When Ba₂PtSi₃ in Pmm2 is calculated with r2SCAN, the elastic constant (C44) is 32.3 GPa, the elastic constant (C55) is 43.7 GPa and the elastic constant (C66) is 37.7 GPa.

We ran GW (G0W0@r2SCAN) on ordered Mg₀.₂₅Cd₀.₇₅Se in P4̄3m and found that its computed least direct gap is 2.38 eV, its quasiparticle weight at valence top is 0.78, its quasiparticle weight at conduction bottom is 0.81, its computed band gap with spin-orbit coupling is 2.26 eV and its computed least direct gap with spin-orbit coupling is 2.26 eV.